Calculated properties

We ran HSE06 on r2SCAN geometries on a Zn atom (bonded to 5 O; 2.34 Å from the defect) at interstitial H (charge -1; as a hydroxyl; nearest metals Zn at 2.3 Å, Zn at 2.3 Å, In at 2.5 Å, Zn at 2.6 Å and Zn at 2.6 Å) in a-In-Zn-O (cation ratio In:Zn = 1:5) (remark: such values missed their lab check; a learned potential made the glass; it may ionize in a larger cell; metals trap two of the electrons, and in HSE06 such forms are almost never as stable as charge +1; includes a lasting rearrangement of the glass) and found that its QCC C_Q for Zn-67 is 15.6 MHz. We ran transition-state theory on rev-vdW-DF2//r2SCAN+rVV10 on the reaction C4H7O* + H2 → butanal + H* at a full inhibitor layer of butanal (bound by butanal → C4H7O* + ½ H2; 4.0 per nm²) on clean W(110) surface (1.48 nm² supercell, gas pressure 10 Pa) (remark: r2SCAN+rVV10 missed its lab check on layers' densities and losses; a lower path may exist; the saddle may be that of another motion) and found that its Arrhenius activation energy for reaction from the adsorbed state (250 °C) is 1.17 eV, its log10 of the surface reaction rate constant relative to the adsorbed state, k in s⁻¹, T = 250 °C is -0.1, its log10 of the rate constant of the reverse reaction in s⁻¹ at 250 °C is -4.4 and its log10 of the reaction probability per impingement at T = 250 °C is -13.6. We ran r²SCAN on an In atom (bonded to 5 O; to 6 O without the defect; 3.52 Å from the defect) at an O vacancy (charge 0; the missing O was bonded to 1 Ga and 2 Zn; nearest metals Ga at 1.4 Å, Zn at 1.6 Å, Zn at 2.4 Å, Zn at 3.2 Å and In at 3.5 Å) in amorphous InGaZnO4 of low density (5.24 g/cm³) (remark: such values missed their lab check, which had only other elements; a learned potential made the glass) and found that its quadrupole coupling constant C_Q of ¹¹⁵In is -206 MHz and its asymmetry parameter η of the electric field gradient tensor is 0.84. We ran HSE06 on r2SCAN+rVV10 geometries on halite-type GaN with scandium replacing 66.7% of the host cations (unstressed, disorder represented by a single Sc32Ga16N48 quasirandom cell) (remark: not checked against measurements) and found that its E_VBM − E_VBM(wurtzite), aligned at the anions is 0.03 eV and its shift of the conduction band minimum from its wurtzite-phase value, referenced to the anions is -0.63 eV. We ran r2SCAN+rVV10 on 5 W atoms clustered on an α-cristobalite SiO2(101) surface having 4.9 single surface hydroxyls (one OH per Si) per nm² (energetically best mounded or standing shape) (remark: may include a change of the surface itself) and found that its closest W···W contact within the cluster is 2.29 Å, its distance to the nearest surface O atom is 2.13 Å, its cluster charge by Bader (QTAIM) partitioning is 0.88 e, its total Hirshfeld spin moment of the cluster is 0.1 μ_B and its adhesion energy from a single-point free-cluster reference at the supported geometry (positive if bound) is 3.33 eV. When Sr-doped tetragonal (P42/nmc) HfO2 with Sr on 6.25% of cation sites and compensating vacancies on 3.12% of O sites (coherent with the (111) plane of the polar phase at -2% biaxial strain, in its own most stable orientation, one SQS supercell (Hf30Sr2O62)) is calculated with r²SCAN (remark: the same calculation in r2SCAN+rVV10 missed its lab check; the tetragonal cell is distorted, and is tetragonal only on average), the mean static dielectric constant at fixed strain is 27.2, the static ε^S33 in the film frame, fourfold axis at ~55° to the film normal is 27.6, the lowest eigenvalue of the clamped static dielectric tensor is 24.8, the ε2^S (static, ε1^S ≤ ε2^S ≤ ε3^S, principal values) is 28.2 and the highest principal component of the static clamped-strain permittivity is 28.5. We ran r2SCAN+rVV10 on a single Al adatom on two layers of pseudomorphic Al on Ru(0001) (remark: this method missed its lab check on metal adatoms; the adatom is metastable, as it's lower once it enters or rearranges the surface; the added element's arrangement is assumed) and found that its adatom binding energy relative to the free atom (negative = bound) is -2.717 eV. When the gas-phase reaction Pt(PMe3)3 → Pt(PMe3)2 + PMe3 is calculated with a collision-limit estimate on PBE0-D3(BJ) (remark: not checked against measurements), the log10 of the upper-bound first-order rate constant (s⁻¹) in the high-pressure limit at 200 °C is 6.1, the log10 of the upper-bound first-order rate constant (s⁻¹) in the high-pressure limit at 300 °C is 8.2 and the log10 of the upper-bound first-order rate constant (s⁻¹) in the high-pressure limit at 400 °C is 9.7. When the Mo_Al + H_i defect complex in Al (aluminum) (Fm-3m) (supercell of 108 sites, pair distance 1.75 Å, 4 shared host neighbours, H with 5 neighbouring Al) is calculated with RPBE on rescaled r2SCAN geometries (remark: not checked against measurements; takes r2SCAN's k-mesh correction, which is too large for this functional), the binding energy Eb (positive values indicate an attractive interaction) is 0.172 eV. When an O atom (neighbours Zn at 1.90 Å (which has 4 O), In at 2.10 Å (6 O), In at 2.21 Å (6 O)) in amorphous In-Ga-Zn oxide (In:Ga:Zn = 1:1:2) (defect-free, quenched sample 1, 1 eV broadening, energy scale calibrated to ZnO's measured peak) is calculated with r2SCAN with a full core hole (remark: such values missed their lab check; a learned potential made the glass), the O K-edge onset energy (σ = 0.25 Mb) is 531.17 eV, the E_centroid (O K-edge XAS, 528–548 eV) is 538.16 eV, the energy position of peak 1 of 2 in the O K-edge X-ray absorption near-edge structure is 533.1 eV and the photon energy of O K-edge absorption peak 2 of 2 is 538.0 eV. When the gas-phase bond fission of CS2 yielding CS + S is calculated with ωB97M-V//ωB97X-D3(BJ) (remark: not checked against measurements), the bond dissociation energy at 0 K is 4.59 eV. When Nb (niobium) (Im-3m) ([100] tensile deformation with full transverse and shear relaxation) is calculated with r²SCAN (remark: past the first instability in r2SCAN), the shortest Nb–Nb bond length at peak stress among bonds present in the unstrained crystal is 2.95 Å and the max. Nb-Nb interatomic distance at max. stress (zero-strain neighbor list) is 3.88 Å. We ran r2SCAN+rVV10 on a short-circuited Mo(110)/Hf0.5Zr0.5O2(001)/Mo(110) capacitor with a polar Pca2_1 film (8 cation planes thick, ordered alloy, at -2% biaxial strain, bcc Mo strained to fit the film, abrupt single-domain model, polarization counted from cubic fluorite, planes counted from the interface that the polarization points away from) (remark: not checked against measurements) and found that its Bader charge averaged over the cations in cation plane 1 is 2.47 e, its Bader charge averaged over the cations in cation plane 2 is 2.66 e, its Bader charge averaged over the cations in cation plane 3 is 2.66 e, its Bader charge averaged over the cations in cation plane 4 is 2.66 e, its Bader charge averaged over the cations in cation plane 5 is 2.66 e and its Bader charge averaged over the cations in cation plane 6 is 2.67 e. We ran HSE06 on r2SCAN geometries on Ga2O3 (C2/m) (β-gallia-type structure, axes b < c < a, β = 104°, in hydrostatic tension) (remark: not checked against measurements; in r2SCAN an instability sets in before the peak) and found that its estimated theoretical hydrostatic tensile strength σth (stress at the r2SCAN peak strain) is 18.0 GPa. We ran RPBE ΔSCF on r2SCAN+rVV10 geometries on a W atom (in Cl2W; bonded to 2 Cl, and to 4 Si and 3 Co of the surface) of reacted WCl5 (split into Cl2W (on Co and Si), 2 × Cl (on Si) and Cl (on Co and Si)) on uncovered (111) face of CoSi2 with a terminal silicon–cobalt–silicon trilayer (surface coverage 0.91 nm⁻²) (remark: not checked against measurements; other products may be lower; less sure for a transition metal in a compound) and found that its W 4f7/2 binding energy shift relative to W bonded to 6 F in gas-phase WF6, with the work function of the adsorbate-free surface added is -8.73 eV. We ran r2SCAN+rVV10 on zinc-blende-type AlN alloyed with Yb at a cation fraction of 4.17% (unstressed, disorder represented by a single Al46Yb2N48 quasirandom cell) (remark: not checked against measurements) and found that its lattice parameter a is 4.398 Å. When Al_Sc–V_Sc defect complex in Al2Sc (Fd-3m) is calculated with r²SCAN (remark: not checked against measurements), the ΔVm is 1.2 Å^3, the effective attempt frequency ν* from the Vineyard formula is 20 THz and the magnitude of the imaginary frequency at the saddle point is 3.6 THz. We ran CCSD(T)//ωB97X-D3(BJ) on gaseous tBuCl (name: tert-butyl chloride) (remark: the ion is at best metastable) and found that its AIE is 10.46 eV. We ran optB88-vdW//r2SCAN+rVV10 on an inhibitor layer of phenol (bound by phenol → C6H5O* + ½ H2) on clean Mo(110) surface (1.54 nm² supercell) (remark: r2SCAN+rVV10 missed its lab check on layers' densities and losses) and found that its ΔE per molecule added, θ = 0 → 0.7 nm⁻² is -2.85 eV, its ΔE per molecule added, θ = 0.7 → 1.3 nm⁻² is -2.90 eV, its ΔE per molecule added, θ = 1.3 → 2 nm⁻² is -3.54 eV and its ΔE per molecule added, θ = 2 → 2.6 nm⁻² is -2.60 eV. We ran r2SCAN+rVV10 on a free-standing (001)-oriented anatase TiO2 film (I41/amd, 4 cation layers thick) (clean surface) (remark: not checked against measurements) and found that its CN_eff (cation layer 1 from the surface, two-face average) is 4.2 and its CN_eff (cation layer 2 from the surface, two-face average) is 6.0. When a lone Cl atom on a single substrate-free layer of pristine 2D h-BN is calculated with RPBE-D3(0) on r2SCAN+rVV10 geometries (remark: r2SCAN+rVV10 missed the one such barrier measured; bonds of the sheet break open; partly strain, at r2SCAN+rVV10's lattice constant), the transition-state energy for permeation relative to the free atom is 8.00 eV and the energy relative to ½ Cl2 (at the transition state for passing through) is 9.29 eV. We ran HSE on BaCuSn2 (Cmcm) (r²SCAN meta-GGA geometry, axes labelled b, a, c from longest to shortest) and found that its a-axis ρ₀λ figure of merit in the constant-mean-free-path approximation is 15.8 ×10⁻¹⁶ Ω m², its product of bulk resistivity and electron mean free path for current along b, with constant mean free path is 45.5 ×10⁻¹⁶ Ω m², its ρλ along the c axis at constant λ is 14.5 ×10⁻¹⁶ Ω m² and its resistivity scaling figure of merit ρλ (constant-λ approximation, from orientation-averaged σ) is 19.5 ×10⁻¹⁶ Ω m². We ran rev-vdW-DF2 on the band of the symmetric N-H stretch of weakly hydrogen-bonded NH2 bonded to Si (2 modes per cell) at the reacting site after the step Mo(CO)6 → Mo(CO)5* + CO on β-Si3N4(0001) covered with NH2 (6.0 nm⁻²) and NH (6.0 nm⁻²) (cell area 1.5 nm²) (remark: such values missed their lab check in r2SCAN+rVV10; the product may have lower forms) and found that its ω_harm (intensity-weighted mean) is 3420 1/cm. When InMe3 adsorbed on bare monoclinic HfO2(-111) (molecular adsorbate, areal density 0.76 nm⁻²) is calculated with RPA+rSE@PBEsol//r2SCAN+rVV10 (remark: not checked against measurements), the E_ads (negative for stable adsorption) is -1.53 eV.